DFT results

When a two-dimensional crystal of monoclinic Hf2ZrS6 (C2/m) (1L) is calculated with PBE+D3(BJ), the energy of cleavage is 0.39 J/m^2.

We ran PBEsol on orthorhombic NbMo2(100) (Fmmm) (t_film = 6.3 Å) and found that its surface energy σ is 3.53 J/m^2.

When cubic Li4Br3Cl (Pm-3m) is calculated with r2SCAN, the electron band mass is 0.39 m_e.

When a neutral V_Pb center in cubic Li2MgPb (Fm-3m) (32-atom supercell) is calculated with r2SCAN (remark: doubtful), the N(E) within ~0.4 eV of E_F is 0.227 states/eV per atom.

We ran r2SCAN on triclinic CaMgGe4O10 (P1) and found that its average volume per atom is 11.0 A^3/atom.

When orthorhombic BaCaAl8 (Cmmm) is calculated with WC, the N(E) within ~0.4 eV of E_F is 0.303 states/eV per atom.

When zinc-blende GaN(110) (F-43m) (t_film = 6.4 Å) is calculated with PET-OMat-S (machine-learned potential), the surface energy σ is 1.72 J/m^2.

When tetragonal Sr2CaAsBr3 (P4/mmm) is calculated with PBEsol, the electron band mass is 0.38 m_e.

We ran PBE on monoclinic InGaAl2P3As (Cm) (remark: doubtful) and found that its electron band mass is 0.11 m_e.

When the (11-20) surface of HgZnSSe (R3m) (12.2 Å film) is calculated with MACE-MPA-0 (machine-learned potential), the surface energy σ is 0.22 J/m^2.

We ran PBE+D3 on CaMgRb2F6 (Fm-3m) and found that its electron band mass is 0.49 m_e.

When orthorhombic TaNb2CN2(010) (Imm2) (t_film = 4.4 Å) is calculated with PBEsol, the N(E) within ~0.2 eV of E_F is 0.356 states/eV per atom.

When a two-dimensional crystal of Hf3SnS6Se2 is calculated with MACE-MPA-0 (machine-learned potential), the E_form is -1.21 eV atom⁻¹.

When a Cl_Se center in tetragonal Pb4S3Se (I4/mmm) (1 out of 4) is calculated with RPBE, the theoretical widest DOS gap near the Fermi level E_F is 0.412 eV and the theoretical energy separation between the highest filled and lowest empty states is 0.000 eV.

When rhombohedral In4AlP4As (R3m) is calculated with PBEsol, the average volume per atom is 24.9 A^3/atom.

We ran HSE06@PBE on zinc-blende SnC(110) (film thickness: 9.0 Å, termination: H) and found that its ionization energy is 4.94 eV.